Simulation summary

DFT-r2SCAN predicts that Si substituting for In in SnInBaH [P3m1, trigonal] (1 in every 9 substituted) (remark: doubtful) has a substitution energy E_sub of 0.94 eV.
DFT-r2SCAN gives neutral Ti on the Na site in Ti₆Na₂O₁₃ [C2/m, monoclinic] (42-site supercell) an avg. 1NN radial relaxation around the defect (+ outward, − inward) of -0.281 angstrom and a maximum atomic displacement in the host lattice of 0.617 angstrom.
DFT-r2SCAN predicts that Zn₂HgS₂Se(11-20) [P3m1, trigonal] (4.0 Å slab) has a calculated minimum direct band gap of 2.319 eV.
PET-MAD-S 1.6 (machine-learned potential) predicts that neutral Se on the Te site (site 1 of 4) in a sheet of BiSbTe₂Se (pure-element reservoirs, 20-atom supercell) has an E_f of -0.09 eV.
DFT-PBEsol predicts that a (001) slab of Ni₂Co₅ (~11 Å thick ({210} of the parent cubic lattice), outermost Co replaced by Ru) has a workfunction of 4.37 eV.
r2SCAN+SOC predicts that Au substituting for Pt in skutterudite Pt₄SrGe₁₂ (with 25% gold) (remark: doubtful: the average over energy may be far from the value at the Fermi level itself, and can even change the other way) has a density of electronic states g(E) within roughly 0.4 eV on either side of the Fermi level of 0.427 states/eV per atom.
MGGAC predicts that RhIrTi₄(101) [P4/mmm, tetragonal] (11.6 Å slab) has a workfunction of 3.39 eV.
WC predicts that Zn substituting for Mg in MgCa₂Ba [P4/mmm, tetragonal] (1 in every 8 substituted) has a substitution energy E_sub of 0.03 eV.
BEEF-vdW predicts that W substituting for Ca in Al₉Y₂Ca [R-3m, rhombohedral] (1 in every 4 substituted) (remark: doubtful) has a substitution energy E_sub of 2.61 eV.
r2SCAN+D3(BJ) gives a nanosheet of NiPdTaTe₃ [P2₁/m, monoclinic] (layer count 1) a calculated band gap E_g of 0.00 eV.
DFT-HSE06 gives Sn substituting for Ag (site 1 of 2) in Ag₃PSe₄ [Pmn2₁, orthorhombic] (1 in every 12 substituted) a substitution energy E_sub of 0.65 eV.
BEEF-vdW gives Se substituting for S in InSc₂S₄ [I4₁/amd, tetragonal] (1 in every 16 substituted) (remark: doubtful: it includes the strain energy of another functional's geometry) a substitution energy E_sub of 0.43 eV.
rVV10 gives a sheet of ZrS2Br2 [P-1] (1 layer) a VBM depth below vacuum of 6.31 eV.
DFT-r2SCAN predicts that NiRh₂Ge [Fm-3m, cubic] has a volume of 12.9 Å³/atom.
DFT-r2SCAN predicts that BaCs₂I₄ [C2/m, monoclinic] has an a-axis lattice constant of 15.37 angstrom, a unit-cell parameter b of 5.151 angstrom and a c lattice constant of 10.52 angstrom.
DFT-r2SCAN predicts that AlRu₄Ta₃(110) [P4/mmm, tetragonal] (6.5 Å slab) has a surface energy γ of 2.50 J m-2.
TASK gives the neutral Zn vacancy (site 2 of 4) in Zn₈Sc₃Y [P3m1, trigonal] (36-site supercell) a density of electronic states g(E) within roughly 0.4 eV on either side of the Fermi level of 0.584 states/eV per atom.
DFT-HSE06 gives the (110) surface of Sc4CoCu3 [P4/mmm] (6.7 Å film) a calculated band gap E_g of 0.00 eV.
HSE12 predicts that Sn₄Co(110) [I4₁/acd, tetragonal] (8.7 Å slab) has a density of electronic states g(E) within roughly 0.2 eV on either side of the Fermi level of 0.236 states/eV per atom.
DFT-r2SCAN gives Co substituting for Sn in A15 SnTa₃ (with 25% cobalt) an a-axis lattice constant of 5.239 angstrom, a mean distance between the dopant and its 12 nearest neighbours of 2.870 angstrom and a relative change in mean atomic volume of -3.146 %.
DFT-PBEsol gives the (101) surface of Sr2PdGa10 [I4/mmm] (12.9 Å film) (remark: doubtful) a density of electronic states g(E) within roughly 0.2 eV on either side of the Fermi level of 0.342 states/eV per atom.
PET-MAD-S 1.6 (machine-learned potential) gives Ra₂AsI [R-3m, rhombohedral] a volume of 47.2 Å³/atom.
DFT-r2SCAN gives Fe substituting for Cd in chalcopyrite CdGeP2 [I-42d] (1 in 8) a net μ_spin per cell of 4 Bohr magnetons and a largest atomic spin magnetic moment of 3.274 Bohr magnetons.
HSE12 gives a sheet of V2CdBr6 [C2/m] (2 layers) (remark: not the ground state) a magnetic moment per atom of 0.67 μB per atom.
DFT-r2SCAN predicts that Ru₂WNbTa₂ [Cmmm, orthorhombic] has a volume of 16.1 Å³/atom.
DFT-PBEsol gives the (110) surface of Sr2OTe [Cmcm] (16.2 Å film) a surface energy γ of 0.68 J m-2.
r2SCAN+D3(BJ)-ATM gives Ti₂V₂O₇(010) [C2/m, monoclinic] (12.8 Å slab) a density of electronic states g(E) within roughly 0.2 eV on either side of the Fermi level of 0.301 states/eV per atom, a DOS spin polarization near E_F of 99.99 % and a largest atomic spin magnetic moment of 1.821 Bohr magnetons.
DFT-PBEsol predicts that Fe₆SiGe₂(10-10) [P-62m, hexagonal] (11.2 Å slab) has a workfunction of 4.74 eV.
DFT-PBEsol gives the (100) surface of IrSiTe [P21/c] (17.3 Å film) a VBM depth below vacuum of 5.13 eV.
BEEF-vdW predicts that Mg substituting for Zn (next to 12 Zn) in PdZn7 [Fm-3m] (1 in 28) has a density of electronic states g(E) within roughly 0.4 eV on either side of the Fermi level of 0.271 states/eV per atom.
DFT-PBEsol gives neutral Zr on the Hf site in Zr₅HfN₆ [P-6m2, hexagonal] (48-site supercell) a density of electronic states g(E) within roughly 0.4 eV on either side of the Fermi level of 0.253 states/eV per atom.
DFT-HSE06 gives Zn₃Hg₄Te₇ [Cm, monoclinic] a calculated largest energy gap near the Fermi level of 0.498 eV and a calculated energy of the lowest unoccupied state relative to the highest occupied state of 0.498 eV.